| Formula | Symmetry | System | Functional | Remark | Result |
|---|---|---|---|---|---|
| YZr<sub>11</sub> | P6/mmm | Hf-on-Y substitution, substituted fraction x = 1/4 | PET-OMat-S (machine-learned potential) | - | substitution energy 0.06 eV |
| CaMgTi2O6 | R3 | Cu substituting for Mg, 1 in 4 | PBEsol | - | substitution energy 5.18 eV |
| YPt<sub>2</sub>Al | P6<sub>3</sub>/mmc | - | PET-OMAD-S (machine-learned potential) | - | E<sub>form</sub> -1.15 eV atom⁻¹ |
| Sc<sub>2</sub>SiGeO<sub>7</sub> | Imma | - | HSE06 | - | photon energy at which the absorption coefficient reaches 10 μm⁻¹ 6.380 eV; R at 589 nm 10.72 %; refractive index n (λ = 589 nm) 1.974; extinction coefficient k at 589 nm 0.000; refractive index n (λ = 193 nm) 2.605; extinction coefficient k at 193 nm 0.164 |
| NbRu2Al | Fm-3m | Li substituting for Nb, 12.5% Li | r2SCAN | - | a-axis lattice constant 6.129 Å; mean dopant-site bond length (CN = 8) 2.661 Å; change in average atomic volume -1.221 % |
| TaW<sub>2</sub>MoSe<sub>8</sub> | Cm | neutral vacancy on the W sublattice (site 1 of 2), 24-atom cell, chemical potentials of the pure elements | rVV10 | - | energy of formation 3.87 eV |
| Mg<sub>4</sub>Rh<sub>3</sub>Cu(100) slab | I4/mmm | 10.9 Å thick | r2SCAN | - | mean nearest-neighbour (NN) spacing 2.623 Å; z<sub>max</sub> − z<sub>min</sub> of the slab's atomic positions 9.040 Å; min. internuclear distance 2.559 Å |
| Cu<sub>2</sub>FeSiSe<sub>4</sub> | Fmm2 | Al-on-Si substitution, substituted fraction x = 1/4 | r2SCAN | - | substitution energy -1.08 eV |
| PtCu3 | I4/mmm | - | PBEsol | - | cell volume per atom 12.3 Å3/atom |
| RhPtSi | F-43m | neutral vacancy on the Si sublattice, 48-atom cell, chemical potentials of the pure elements | WC | doubtful: it includes the strain energy of another functional's geometry | energy of formation 4.94 eV |
| Na<sub>3</sub>LuCl<sub>6</sub> | R3 | neutral vacancy on the Na sublattice (site 2 of 3), 30-atom cell, chemical potentials of the pure elements | r2SCAN | - | energy of formation 5.53 eV |
| In3Ga4Ge2 | P-62m | (10-10) surface, 12.5 Å film | r2SCAN | - | mean nearest-neighbour (NN) spacing 2.755 Å; z<sub>max</sub> − z<sub>min</sub> of the slab's atomic positions 11.31 Å; min. internuclear distance 2.623 Å |
| Mg<sub>4</sub>In<sub>2</sub>N | I4<sub>1</sub>/amd | neutral vacancy on the N sublattice, cell size N<sub>atoms</sub> = 28 | HSE06 | - | density of states within about 0.4 eV of the Fermi energy 0.209 states/eV per atom |
| Pt4SSe4Te3 | Cm | neutral S-on-Pt antisite (next to 5 Se and 1 Te), 24-atom cell | rev-vdW-DF2 | - | density of states within about 0.4 eV of the Fermi energy 0.281 states/eV per atom |
| Ga<sub>6</sub>N<sub>5</sub>Sb | Pm | neutral vacancy on the N sublattice (site 3 of 5), cell size N<sub>atoms</sub> = 24 | PBEsol | - | density of states within about 0.4 eV of the Fermi energy 0.147 states/eV per atom |
| tetragonal Y₂RuF₂ | I4/mmm | (100) facet, 5.2 Å slab | vdW-DF-C09 | doubtful: it includes the strain energy of another functional's geometry | surface energy σ 1.72 J/m^2 |